Within r²SCAN, fcc Cu Σ9 (221)[1-10] symmetrical tilt grain boundary with Te impurity (on the most open Cu site of the GB, 1 solute/0.77 nm²) (remark: this method missed its lab check) is found to have a segregation energy from a substitutional site in bulk Cu (negative if bound) of -0.48 eV.